Computed values

GGA-PBEsol gives NaLaTi$_{2}$O$_{6}$ [Fm$\bar{3}$m] (at p = 6 GPa) a volume of 11.2 Å³/atom.
AM05 predicts that ordered Na$_{0.6}$Li$_{0.4}$Cl [C2/m] has a Debye temperature from elastic constants of 332.2 K.